First-principles data

* MgBi₂ intermetallic (#227): r2SCAN+rVV10 theoretical density 7.60 g cm⁻³, formation energy ΔEcp relative to the most competing phases 513 meV per atom, cohesive energy of the solid 1.96 eV per atom, N(EF) 0.91 per eV per atom
* RbLuZnSe3 (Cmcm): r2SCAN+rVV10 theoretical density 5.70 g cm⁻³, formation energy ΔEcp relative to the most competing phases -9 meV per atom, cohesive energy of the solid 4.12 eV per atom
* Ba₃Fe₂TeO₉ (#186): r2SCAN+U theoretical density 6.40 g cm⁻³, formation energy ΔEcp relative to the most competing phases -41 meV per atom
* Sc8N5 (R-3m): DFT (r2SCAN) theoretical density 3.81 g cm⁻³, formation energy ΔEcp relative to the most competing phases 43 meV per atom, cohesive energy of the solid 5.96 eV per atom, N(EF) 0.54 per eV per atom
* Y₃Cu₅ intermetallic (#63): DFT (r2SCAN) theoretical density 6.47 g cm⁻³, formation energy ΔEcp relative to the most competing phases 6 meV per atom, cohesive energy of the solid 4.22 eV per atom, N(EF) 0.62 per eV per atom
* Ag₄Se₅S (#59): DFT (r2SCAN) theoretical density 5.98 g cm⁻³, formation energy ΔEcp relative to the most competing phases 104 meV per atom, cohesive energy of the solid 2.70 eV per atom, N(EF) 0.64 per eV per atom
* Ca2In2S5 (P-3m1): DFT (r2SCAN) theoretical density 3.40 g cm⁻³, formation energy ΔEcp relative to the most competing phases 29 meV per atom, cohesive energy of the solid 4.13 eV per atom
* zinc titanium nitride (ZnTi₆N₄) (#194): DFT (r2SCAN) theoretical density 5.32 g cm⁻³, formation energy ΔEcp relative to the most competing phases 66 meV per atom, cohesive energy of the solid 5.92 eV per atom, N(EF) 0.59 per eV per atom
* potassium manganese vanadium oxide (K₂MnV₂O₇) (#113): r2SCAN+U theoretical density 2.81 g cm⁻³, formation energy ΔEcp relative to the most competing phases -13 meV per atom
* ScHf intermetallic (#164), no spin: DFT (r2SCAN) theoretical density 7.91 g cm⁻³, cohesive energy of the solid 5.17 eV per atom, N(EF) 1.498 per eV per atom
* ZnSnAsP (I212121): DFT (r2SCAN) theoretical density 5.04 g cm⁻³, formation energy ΔEcp relative to the most competing phases 5 meV per atom
* yttrium tantalum boride (YTaB₄) (#191): DFT (r2SCAN) theoretical density 8.39 g cm⁻³, formation energy ΔEcp relative to the most competing phases -50 meV per atom, cohesive energy of the solid 6.90 eV per atom, N(EF) 0.15 per eV per atom
* Pd₅CuIn₂ intermetallic (#123): revTPSS theoretical density 11.25 g cm⁻³, N(EF) 0.31 per eV per atom
* C15b YMgNi₄: DFT-PBEsol theoretical density 7.02 g cm⁻³, N(EF) 0.78 per eV per atom
* HgTeI (#12): r2SCAN+rVV10 theoretical density 6.85 g cm⁻³, formation energy ΔEcp relative to the most competing phases 21 meV per atom, cohesive energy of the solid 1.80 eV per atom
* MnZrO3 (R-3): DFT (r2SCAN) theoretical density 5.28 g cm⁻³, formation energy ΔEcp relative to the most competing phases 62 meV per atom, cohesive energy of the solid 6.44 eV per atom
* Nd₂Ni₂In intermetallic (#127): r2SCAN+rVV10 theoretical density 8.17 g cm⁻³, formation energy ΔEcp relative to the most competing phases 21 meV per atom, N(EF) 0.63 per eV per atom
* MgBr₂ (magnesium bromide) (#164): r2SCAN+U theoretical density 3.64 g cm⁻³, formation energy ΔEcp relative to the most competing phases -914 meV per atom [experiment: density = 3.72 g/cm³ (given as specific gravity)]
* vanadium dioxide(B) (#12): DFT (r2SCAN) theoretical density 4.07 g cm⁻³, formation energy ΔEcp relative to the most competing phases -12 meV per atom, cohesive energy of the solid 6.09 eV per atom, N(EF) 0.30 per eV per atom [experiment: density = 4.05 g/cm³ (VO2(B)); VO2 (P21/c): cohesive energy = 5.96 eV per atom (heats of formation)]
* chalcopyrite CuGaSe2 (I-42d): r2SCAN+rVV10 theoretical density 5.61 g cm⁻³, formation energy ΔEcp relative to the most competing phases -40 meV per atom, cohesive energy of the solid 3.69 eV per atom [experiment: density = 5.56 g/cm³ (chalcopyrite), cohesive energy = 3.456 eV per atom (mass spectrometry)]
* CsHgTl (C2/m): DFT (r2SCAN) theoretical density 7.32 g cm⁻³, formation energy ΔEcp relative to the most competing phases 27 meV per atom, cohesive energy of the solid 1.28 eV per atom, N(EF) 0.55 per eV per atom
* ThCr2Si2-type PrNi2As2 (I4/mmm): DFT (r2SCAN) theoretical density 8.03 g cm⁻³, formation energy ΔEcp relative to the most competing phases 22 meV per atom, N(EF) 0.39 per eV per atom
* sodium gadolinium titanium oxide (NaGdTiO₄) (#57): r2SCAN+U theoretical density 5.47 g cm⁻³, formation energy ΔEcp relative to the most competing phases 15 meV per atom
* zinc-blende ZnPo: r2SCAN+rVV10 theoretical density 7.33 g cm⁻³, formation energy ΔEcp relative to the most competing phases -260 meV per atom, cohesive energy of the solid 2.34 eV per atom [experiment: density = 7.2 g/cm³ (sphalerite)]
* Au8GeS6 (Pna21): DFT (r2SCAN) theoretical density 8.74 g cm⁻³, formation energy ΔEcp relative to the most competing phases 80 meV per atom, cohesive energy of the solid 3.36 eV per atom
* magnesium mercury cadmium telluride (MgHg₂Cd₂Te₅) (#8): DFT (r2SCAN) theoretical density 6.11 g cm⁻³, formation energy ΔEcp relative to the most competing phases 7 meV per atom, cohesive energy of the solid 2.12 eV per atom
* Cu2In2SeS3 (C2): DFT (r2SCAN) theoretical density 5.03 g cm⁻³, formation energy ΔEcp relative to the most competing phases 3 meV per atom, cohesive energy of the solid 3.61 eV per atom
* ZnGa₂S₄ (zinc thiogallate) (#111): DFT (r2SCAN) theoretical density 3.81 g cm⁻³, formation energy ΔEcp relative to the most competing phases 9 meV per atom, cohesive energy of the solid 3.57 eV per atom [experiment: ZnGa2S4 (phase not stated): density = 3.8 g/cm³ (defect chalcopyrite structure uncertain)]
* NiAs-type CuSn: DFT (r2SCAN) theoretical density 8.14 g cm⁻³, formation energy ΔEcp relative to the most competing phases 11 meV per atom, cohesive energy of the solid 3.57 eV per atom, N(EF) 0.31 per eV per atom
* Ho₂MnOs₃ intermetallic (#166): DFT (r2SCAN) theoretical density 14.97 g cm⁻³, formation energy ΔEcp relative to the most competing phases 12 meV per atom, N(EF) 0.82 per eV per atom
* Th₂CN (#166): DFT (r2SCAN) theoretical density 11.05 g cm⁻³, formation energy ΔEcp relative to the most competing phases -3 meV per atom, cohesive energy of the solid 7.17 eV per atom, N(EF) 0.31 per eV per atom
* Sc3GaC (Pm-3m): r2SCAN+rVV10 theoretical density 4.06 g cm⁻³, formation energy ΔEcp relative to the most competing phases -150 meV per atom, cohesive energy of the solid 5.48 eV per atom, N(EF) 0.07 per eV per atom